Computed values

Task: estimate the r2SCAN result for cubic Ba₂YHfO₆ (space group Fm-3m, cubic).
Answer: lattice constant a 8.593 Å

Q: What does rMS-RPBEl give for trigonal ScCuGe (space group P31m, trigonal)?
A: The density of states within about 0.4 eV of the Fermi level is 0.209 states/eV per atom.

Q: What does r2SCAN0 give for Cu3AgSi2S2Se4 (space group P1) (remark: doubtful: it includes the strain energy of another functional's geometry)?
A: The energy of mixing from Cu2SiSSe2 and Ag2SiSSe2 in the Cmc21 structure is 8.165 meV/atom.

Task: estimate the PBEsol result for the (100) surface of CoPtCu2 (space group I-4m2) (5.5 Å film).
Answer: density of states within about 0.2 eV of the Fermi level 1.155 states/eV per atom, spin polarisation near the Fermi level -67.75 % and largest spin moment on one atom 1.902 μB

Q: What does PET-OMat-S (machine-learned potential) give for hexagonal KTl (space group P6₃/mmc, hexagonal)?
A: The formation energy is -0.1 eV/atom.
Measurements on KTl (Cmce) find a formation enthalpy of -13.5 kcal/mol (298 K).

Task: estimate the PET-OMAD-S (machine-learned potential) result for orthorhombic Pd₃Cu₂Au₃ (space group Amm2, orthorhombic).
Answer: transverse speed of sound in a polycrystal 1.722 km/s and elastic Debye temperature 236.4 K

Task: estimate the SevenNet-0 (machine-learned potential) result for hexagonal Ta₄C₂SbAs (space group P-6m2, hexagonal).
Answer: formation energy -0.5 eV/atom

Q: What does r2SCAN give for a Sr-for-Ba substitution (Sr_Ba) (site 2 of 2) in trigonal Ba₃Hf₂BiO₉ (space group P-3, trigonal) (1/9 substitution) (remark: doubtful: the average over energy may be far from the value at the Fermi level itself, and can even change the other way)?
A: The density of states within about 0.4 eV of the Fermi level is 0.181 states/eV per atom.

Q: What does HSEsol give for the monoclinic SrAgCrTe₃(0 0 1) surface (space group P2₁/m, monoclinic) (slab thickness = 9.4 Å)?
A: The computed band gap is 0.0 eV.

Task: estimate the rMS-RPBEl result for the trigonal La₆RhCo₂(10-10) surface (space group P-31m, trigonal) (slab thickness = 12.1 Å).
Answer: work function 2.5 eV

Q: What does MS2 give for the tetragonal beryllium diphosphide(0 0 1) surface (space group P4₁2₁2, tetragonal) (slab thickness = 8.5 Å)?
A: The ionization energy is 5.6 eV.

Q: What does r2SCAN give for monoclinic Fe₉PtPdNi (space group Pm, monoclinic)?
A: The density of states within about 0.4 eV of the Fermi level is 0.841 states/eV per atom, the spin polarisation near the Fermi level is -69.35 % and the largest spin moment on one atom is 2.930 μB.

Task: estimate the rVV10 result for monoclinic ZrNb₂Te₆ (space group C2/m, monoclinic) (remark: without LO-TO splitting).
Answer: highest zone-center phonon frequency 234 cm-1

Q: What does LDA give for a freestanding sheet of monoclinic NaTaBr₆ (space group C2/m, monoclinic) (2-layer stack)?
A: The computed smallest direct gap is 1.873 eV.

Task: estimate the LDA result for trigonal Hf₃Co₂Ga₄ (space group P3, trigonal).
Answer: density of states within about 0.4 eV of the Fermi level 0.523 states/eV per atom

Q: What does HSE06 give for LuRhSn (space group P31m)?
A: The density of states within about 0.4 eV of the Fermi level is 0.431 states/eV per atom.

Task: estimate the HISS result for orthorhombic In₂VO₅ (space group Cmcm, orthorhombic).
Answer: computed band gap 3.8 eV

Task: estimate the PBEsol result for In substituting for Pd in PdSe2 (space group Pa-3) (1 in 8).
Answer: computed gap between filled and empty levels 0.000 eV

Task: estimate the r2SCAN result for the cubic Rb₂TaCl₆(1 1 1) surface (space group Fm-3m, cubic) (slab thickness = 23.0 Å).
Answer: mean distance to the nearest neighbour 2.654 Å, distance between the film's outermost nuclei 20.27 Å and shortest distance between two atoms 2.401 Å

Q: What does r2SCAN give for the tetragonal Cs₂SnBr₄I₂(1 0 0) surface (space group I4/mmm, tetragonal) (slab thickness = 11.9 Å)?
A: The ionization energy is 6.6 eV.

Q: What does PBEsol give for the rhombohedral InAl₄As₄Sb(11-20) surface (space group R3m, rhombohedral) (slab thickness = 4.1 Å)?
A: The electron affinity is 3.8 eV.

Q: What does vdW-DF-cx give for orthorhombic CaLa₃Pt₂ (space group Pmc2₁, orthorhombic) (remark: doubtful: it includes the strain energy of another functional's geometry)?
A: The formation energy is -0.7 eV/atom.

Q: What does r2SCAN give for a neutral As vacancy (site 3 of 3) in Ga6AlAs5Sb2 (space group I-4m2) (28-atom cell) (remark: doubtful: the moment doesn't fit the electron count, so bands are partly filled on this k-mesh)?
A: The net spin moment of the cell is 0.500 μB and the largest spin moment on one atom is 0.061 μB.

Q: What does r2SCAN give for the (010) surface of Ni8ZnSi2 (space group Immm) (9.3 Å film)?
A: The mean distance to the nearest neighbour is 2.319 Å, the distance between the film's outermost nuclei is 8.372 Å and the shortest distance between two atoms is 2.253 Å.

Q: What does HSE06 give for In3Ga4P3As4 (space group R3m)?
A: The computed widest gap near the Fermi level is 0.692 eV and the computed gap between filled and empty levels is 0.692 eV.

Task: estimate the r2SCAN result for monoclinic NbWS₃Te (space group Pm, monoclinic).
Answer: density of states within about 0.4 eV of the Fermi level 0.421 states/eV per atom

Q: What does HSE06 give for a neutral Pd-on-Mg antisite (Pd_Mg) in tetragonal MgPd₄Zn₃ (space group P4/mmm, tetragonal) (32-atom supercell, referenced to the pure elements) (remark: doubtful: it includes the strain energy of another functional's geometry)?
A: The formation energy is 1.0 eV.

Q: What does r2SCAN+SOC give for a neutral Ba vacancy (V_Ba) (7-fold site) in triclinic Ba₃MgAg₃ (space group P-1, triclinic) (28-atom supercell, referenced to the pure elements) (remark: doubtful: it includes the strain energy of another functional's geometry)?
A: The formation energy is 1.7 eV.

Task: estimate the mBEEF result for tetragonal Ti₁₂AgIn₃ (space group P4/mmm, tetragonal).
Answer: density of states within about 0.4 eV of the Fermi level 1.263 states/eV per atom

Q: What does PBEsol give for a (110) film of Sc2PtSn (about 9 Å thick (on the ordered crystal's own axes), with Y for the outermost Sc)?
A: The work function is 3.4 eV.

Q: What does r2SCAN give for a neutral P-on-In antisite (P_In) (site 1 of 2) in orthorhombic In₂GaP₃ (space group Pmn2₁, orthorhombic) (24-atom supercell, referenced to the pure elements)?
A: The formation energy is 2.6 eV.

Task: estimate the rVV10 result for a freestanding sheet of γ-indium monoselenide (space group R3m, rhombohedral) (3-layer stack).
Answer: hole mass (harmonic mean over directions) 1.301 m_e